Calculated properties

formula, symmetry, system, method, formation energy [eV]
W3VS7Te, #156, "v_S^{0} (site 4 of 7), 36-atom simulation cell, with respect to the elemental phases", rVV10, 3.37